Calculated properties

HfTiW6 [Cmmm]; MACE-MPA-0 (machine-learned potential); lowest optical phonon at the zone centre (negative if imaginary): 123.7 cm⁻¹
ordered W0.5Mo0.5Pt [P4/mmm]; OFR2; formation energy: -0.23 eV per atom
ordered Cs1.5Rb0.5S [P-4m2]; DFT-LDA (remark: without LO-TO splitting); highest zone-center phonon frequency: 193 cm⁻¹
Heusler FeCo2Ge [Fm-3m], +1.6% uniaxial strain along [111]; LAK; density of states within about 0.2 eV of the Fermi level: 0.147 states/eV per atom; spin polarisation near the Fermi level: 99.23 %; largest spin moment on one atom: 3.135 μB